Calculated properties

According to HSE, tetragonal GeC (P42/mnm, tetragonal) has a calculated lowest direct bandgap of 3.241 eV. According to GFN1-xTB (tight binding), tetragonal AgCu8 (I4/mmm, tetragonal) (biaxially strained by +2.4% in the (001) plane) has a mean atomic volume of 15 Å³ per atom.